First-principles data

Within DD-PBE0 on HSE06 geometries, a calcium-on-gallium substitution neighboring a titanium-on-gallium substitution in monoclinic gallium(III) oxide (charge +1, spin 1/2, on the Ga site with 6 O at a mean 2.00 Å and the Ga site with 6 O at a mean 2.00 Å, about C1 symmetry, nucleus: Ca with 6 O at 2.14 to 2.30 Å, part of the defect, 2.3 Å from the atom with the most spin) (remark: the isotropic part lacks core polarization) is found to have an isotropic ⁴³Ca hyperfine coupling a of 2.26 MHz and an axial ⁴³Ca hyperfine coupling b (A∥ = a + 2b) of -0.45 MHz.